{"compound": "Hg2TeBr6", "space_group": "P1", "method": "r²SCAN+rVV10", "Debye sound velocity [km/s]": 0.95, "maximum speed of sound in any direction [km/s]": 2.63, "lowest elastic wave velocity along any direction [km/s]": 0.48, "polycrystalline acoustic impedance [MRayl]": 10.4, "minimum lattice thermal conductivity at 300 K (Cahill model) [W/mK]": 0.20}
{"compound": "Sc3B5C", "space_group": "P-62m", "method": "r²SCAN", "remark": "metallic, and in good metals electrons carry most of the heat", "Debye sound velocity [km/s]": 8.17, "maximum speed of sound in any direction [km/s]": 11.96, "lowest elastic wave velocity along any direction [km/s]": 7.08, "polycrystalline acoustic impedance [MRayl]": 43.6, "minimum lattice thermal conductivity at 300 K (Cahill model) [W/mK]": 1.76}
{"compound": "Ca2BN2(N3)", "space_group": "C2/m", "method": "r²SCAN", "Debye sound velocity [km/s]": 2.62, "maximum speed of sound in any direction [km/s]": 8.72, "lowest elastic wave velocity along any direction [km/s]": 1.08, "polycrystalline acoustic impedance [MRayl]": 12.5, "minimum lattice thermal conductivity at 300 K (Cahill model) [W/mK]": 0.86}
{"compound": "ZrMnIr2", "space_group": "Fm-3m", "method": "GGA-PBEsol", "remark": "metallic, and in good metals electrons carry most of the heat", "Debye sound velocity [km/s]": 2.39, "maximum speed of sound in any direction [km/s]": 5.13, "lowest elastic wave velocity along any direction [km/s]": 1.45, "polycrystalline acoustic impedance [MRayl]": 65.7, "minimum lattice thermal conductivity at 300 K (Cahill model) [W/mK]": 0.74}
{"compound": "D0a TiCu3", "method": "r²SCAN", "remark": "metallic, and in good metals electrons carry most of the heat", "Debye sound velocity [km/s]": 3.02, "maximum speed of sound in any direction [km/s]": 6.10, "lowest elastic wave velocity along any direction [km/s]": 2.23, "polycrystalline acoustic impedance [MRayl]": 43.1, "minimum lattice thermal conductivity at 300 K (Cahill model) [W/mK]": 0.98}
{"compound": "CrBe2", "space_group": "P6_3/mmc", "method": "GGA-PBE", "Debye sound velocity [km/s]": 6.79, "maximum speed of sound in any direction [km/s]": 9.18, "lowest elastic wave velocity along any direction [km/s]": 6.03, "polycrystalline acoustic impedance [MRayl]": 39.0, "minimum lattice thermal conductivity at 300 K (Cahill model) [W/mK]": 1.76}
{"compound": "half-Heusler TaRhSn", "method": "r²SCAN", "Debye sound velocity [km/s]": 2.89, "maximum speed of sound in any direction [km/s]": 5.03, "lowest elastic wave velocity along any direction [km/s]": 2.45, "polycrystalline acoustic impedance [MRayl]": 56.9, "minimum lattice thermal conductivity at 300 K (Cahill model) [W/mK]": 0.72}
{"compound": "half-Heusler TiPtGe", "method": "r²SCAN", "Debye sound velocity [km/s]": 2.89, "maximum speed of sound in any direction [km/s]": 5.36, "lowest elastic wave velocity along any direction [km/s]": 2.12, "polycrystalline acoustic impedance [MRayl]": 50.6, "minimum lattice thermal conductivity at 300 K (Cahill model) [W/mK]": 0.77}